DFT results

Task: estimate the transition-state theory on ωB97M-V//r2SCAN+rVV10 result for the reaction Ge2H6(g) + H* → GeH3* + GeH4(g) (exchange with a surface group; the molecule's Ge atom gives one of its own H atoms to the leaving group, and takes the surface's) at a surface Si atom on hydrogen-terminated Si(110) surface (slab model with a 1.25 nm² lateral cell) (remark: not checked against measurements; a lower path may exist).
Answer: log10 of the rate in s⁻¹ per unoccupied site for gas-phase reactant at 1 Torr crossing the barrier at 400 °C -7.1, log10 of the rate in s⁻¹ per unoccupied site for gas-phase reactant at 1 Torr crossing the barrier at 600 °C -4.6, log10 of the rate in s⁻¹ per unoccupied site for gas-phase reactant at 1 Torr crossing the barrier at 800 °C -3.1, log10 of the rate in s⁻¹ per unoccupied site for gas-phase reactant at 1 Torr crossing the barrier at 1000 °C -1.9, log10 k (s⁻¹) for barrier crossing from the adsorbed state, 400 °C 1.2 and log10 k (s⁻¹) for barrier crossing from the adsorbed state, 600 °C 4.0

Q: What does transition-state theory on HSE06-D3(BJ)//r2SCAN+rVV10 give for the etch step (*O)3SiF + H2(g) → (*O)2SiHF + *OH (H2 breaking the Si-O back bond) on α-cristobalite SiO2(101) surface with 4.9 single silanols/nm² (simulation box with 1.63 nm² in-plane area) (remark: r2SCAN+rVV10 missed its lab check on barriers)?
A: The log10 of the forward rate per vacant site (s⁻¹) from the gas at a reactant partial pressure of 1 Torr and 25 °C is -38.1, the log10 of the forward rate per vacant site (s⁻¹) from the gas at a reactant partial pressure of 1 Torr and 250 °C is -20.1 and the log10 of the forward rate per vacant site (s⁻¹) from the gas at a reactant partial pressure of 1 Torr and 600 °C is -10.5.